Crystal & System & Method & Remark & Cant angle of the chains from the surface normal [degrees] \\
\hline
pristine (111) facet of Al & ordered monolayer of the carboxylic acid C12H24O2 (R-COOH → RCOO* + ½ H2, R = undecyl), molecules packed at 3.63 per nm², 1 to a cell & rev-vdW-DF2 & this kind of calculation missed its lab check; such tilts were far too large & 49 \\